DFT results

MoN in #62, vacancy-mediated migration of Nb, substituting for Mo, with an Mo vacancy partner, cell setting b < c < a, rich conditions bounded by the elemental phases or by spontaneous vacancy formation, other compounds neglected by RPBE on r2SCAN geometries (remark: the same calculation in r2SCAN missed its lab check; the perfect host can distort, which makes this less sure; diffusion in real samples may be far faster) -> diffusion activation energy at the equilibrium vacancy concentration under Mo-rich conditions 3.23 eV, diffusion activation energy at the equilibrium vacancy concentration under N-rich conditions 2.79 eV
TaN in #189, vacancy-mediated migration of Fe, Ta-site species + V_Ta pair, chemical-potential range cut off by elemental precipitation or spontaneous vacancies, stability against other compounds not imposed by PBEsol on r2SCAN geometries (remark: the same calculation in r2SCAN missed its lab check; may not be converged with the cell's size; diffusion in real samples may be far faster) -> diffusion activation energy at the equilibrium vacancy concentration under Ta-rich conditions 6.81 eV, diffusion activation energy at the equilibrium vacancy concentration under N-rich conditions 4.12 eV
HfB2 in P6/mmm, Ni migration by the vacancy mechanism, on Hf's site, paired with a vacancy of Hf, rich limits set by the pure elements or spontaneous vacancies, ignoring other compounds by optB86b-vdW on r2SCAN geometries (remark: the same calculation in r2SCAN missed its lab check; may not be converged with the cell's size; a lower path may be missing; diffusion in real samples may be far faster) -> diffusion activation energy at the equilibrium vacancy concentration under Hf-rich conditions 9.23 eV, diffusion activation energy at the equilibrium vacancy concentration under B-rich conditions 6.11 eV
ZrSi2 in Cmcm, K migration by the vacancy mechanism, on Si's site, paired with a vacancy of Si, axes c < a < b, rich limits set by the pure elements or spontaneous vacancies, ignoring other compounds by PBEsol on r2SCAN geometries (remark: the same calculation in r2SCAN missed its lab check; diffusion in real samples may be far faster) -> diffusion activation energy at the equilibrium vacancy concentration under Zr-rich conditions 0.81 eV, diffusion activation energy at the equilibrium vacancy concentration under Si-rich conditions 1.95 eV
Mo2C in #60, vacancy-mediated migration of Hf, replacing molybdenum, paired with a molybdenum vacancy, axes a < c < b, rich limits from the pure elements or spontaneous vacancy formation, competing compounds not considered by RPBE on r2SCAN geometries (remark: the same calculation in r2SCAN missed its lab check; diffusion in real samples may be far faster) -> diffusion activation energy at the equilibrium vacancy concentration under Mo-rich conditions 5.02 eV, diffusion activation energy at the equilibrium vacancy concentration under C-rich conditions 4.75 eV
MoC in P-6m2, Si migration by the vacancy mechanism, on Mo's site, paired with a vacancy of Mo, rich limits set by the pure elements or spontaneous vacancies, ignoring other compounds by optB86b-vdW on r2SCAN geometries (remark: the same calculation in r2SCAN missed its lab check; diffusion in real samples may be far faster) -> diffusion activation energy at the equilibrium vacancy concentration under Mo-rich conditions 8.23 eV, diffusion activation energy at the equilibrium vacancy concentration under C-rich conditions 7.78 eV
TiSi2 in Cmcm, Au migration by the vacancy mechanism, on Si's site, paired with a vacancy of Si, axes a < c < b, rich limits set by the pure elements or spontaneous vacancies, ignoring other compounds by DFT-r2SCAN (remark: this method missed its lab check; diffusion in real samples may be far faster) -> diffusion activation energy at the equilibrium vacancy concentration under Ti-rich conditions 1.26 eV, diffusion activation energy at the equilibrium vacancy concentration under Si-rich conditions 1.97 eV
IrSi in #62, vacancy-mediated migration of Rh, from Rh_Si plus V_Si, ground-state pair has Rh moved to the Ir sublattice, lattice parameters b < a < c, rich-limit chemical potentials from the elements or vanishing vacancy formation energy, competing compounds neglected by optB86b-vdW on r2SCAN geometries (remark: the same calculation in r2SCAN missed its lab check; an upper bound; diffusion in real samples may be far faster) -> diffusion activation energy at the equilibrium vacancy concentration under Ir-rich conditions 2.47 eV, diffusion activation energy at the equilibrium vacancy concentration under Si-rich conditions 3.76 eV
TaC in Fm-3m, Ca migration by the vacancy mechanism, on Ta's site, paired with a vacancy of Ta, rich limits set by the pure elements or spontaneous vacancies, ignoring other compounds by RPBE on r2SCAN geometries (remark: the same calculation in r2SCAN missed its lab check; a saddle isn't fully relaxed; diffusion in real samples may be far faster) -> diffusion activation energy at the equilibrium vacancy concentration under Ta-rich conditions 7.86 eV, diffusion activation energy at the equilibrium vacancy concentration under C-rich conditions 7.44 eV
NiSi in #62, vacancy-mediated migration of K, substitutional on the Si site, paired with a Si vacancy, b < a < c setting, chemical potentials limited by the elemental phases or spontaneous vacancy formation, competing compounds neglected by RPBE on r2SCAN geometries (remark: the same calculation in r2SCAN missed its lab check; an upper bound; diffusion in real samples may be far faster) -> diffusion activation energy at the equilibrium vacancy concentration under Ni-rich conditions 0.73 eV, diffusion activation energy at the equilibrium vacancy concentration under Si-rich conditions 1.66 eV
AuAl2 in #225, vacancy-mediated migration of Y, Al-site species + V_Al pair, chemical-potential range cut off by elemental precipitation or spontaneous vacancies, stability against other compounds not imposed by DFT-r2SCAN (remark: this method missed its lab check; may not be converged with the cell's size; diffusion in real samples may be far faster) -> diffusion activation energy at the equilibrium vacancy concentration under Au-rich conditions 1.68 eV, diffusion activation energy at the equilibrium vacancy concentration under Al-rich conditions 2.41 eV
Ni3Si in #221, vacancy-mediated migration of Al, Ni-site species + V_Ni pair, chemical-potential range cut off by elemental precipitation or spontaneous vacancies, stability against other compounds not imposed by DFT-r2SCAN (remark: this method missed its lab check; an upper bound; diffusion in real samples may be far faster) -> diffusion activation energy at the equilibrium vacancy concentration under Ni-rich conditions 2.58 eV, diffusion activation energy at the equilibrium vacancy concentration under Si-rich conditions 2.00 eV